Computed values

[HSEsol] chalcopyrite silver aluminum selenide: magnetic moment = 0.00 Bohr magnetons per atom